| formula | symmetry | case | functional | lowest direct E_g^QP (G0W0 from r2SCAN) [eV] | energy difference between the lowest direct and fundamental quasiparticle gaps (G₀W₀, r²SCAN starting point) [eV] |
|---|---|---|---|---|---|
| Si₄BC₄S | P3m1, no. 156 | start: r²SCAN | G₀W₀@r2SCAN | 4.74 | 1.58 |
| Ba2PCl | R-3m | - | G₀W₀@r2SCAN | 2.29 | 0.00 |